DFT results

At the PBEsol ΔSCF on r2SCAN+rVV10 geometries level, a C atom (bonded to 2 H and 2 C) of intact adsorbed CpH on bare RuAl(110) (coverage 1.00 per nm²) (remark: not checked against measurements) shows a core-level C 1s binding-energy shift (relative to C bonded to 2 H and 2 C in gaseous CpH, after adding the adsorbate-free surface's work function) of -1.81 eV.

According to HSE06 ΔSCF on r2SCAN+rVV10 geometries, a C atom (in C4F6; bonded to 2 C and F) of reacted hexafluorobutadiene (turned into C5H3F6 (with CH3 from the slab, on Si)) on α-cristobalite SiO2(101) with 4.9 Si-CH3 per nm² (coverage 0.61 per nm²) (remark: not checked against measurements; other products may be lower) has a core-level C 1s binding-energy shift (relative to C bonded to 2 C and F in gaseous C4F6) of -1.60 eV.

According to PBEsol ΔSCF on r2SCAN+rVV10 geometries, a C atom (bonded to 3 H and Si; C-Si 1.91 Å) of intact adsorbed SiMe3(NHSiMe3) on Ir(111)-(2×2)-O (θ = 1/4, fcc sites) (surface concentration Γ = 0.98 nm⁻²) (remark: not checked against measurements) has a core-level C 1s binding-energy shift (relative to C bonded to 3 H and Si in gaseous SiMe3(NHSiMe3), after adding the adsorbate-free surface's work function) of -0.81 eV.

According to r2SCAN ΔSCF on r2SCAN+rVV10 geometries, a C atom (bonded to H, C and N; 0.5 Å below the adsorbate-free surface's top heavy atom) of intact adsorbed imidazole on amorphous HfO2 with 6.7 OH per nm² (coverage 0.84 per nm²) (remark: not checked against measurements; one small patch, and a learned potential made the glass) has a core-level C 1s binding-energy shift (relative to C bonded to H, C and N in gaseous imidazole, 1.37 and 1.37 Å from its heavy neighbours) of -0.74 eV, an initial-state part of the C 1s shift (relative to C bonded to H, C and N in gaseous imidazole, 1.37 and 1.37 Å from its heavy neighbours) of 0.57 eV and a final-state (screening) part of the C 1s shift (relative to C bonded to H, C and N in gaseous imidazole, 1.37 and 1.37 Å from its heavy neighbours) of -1.31 eV.